Computed values

formula	symmetry	method	remark	conduction-band effective mass [m₀]
Mg2Au4SiGeS6Se2	Cm	DFT (PBEsol)	doubtful: it relaxed to a cell whose proportions differ from the given one's by over 8%	0.41
PdKCsH6	F-43m	SCAN+rVV10	-	0.78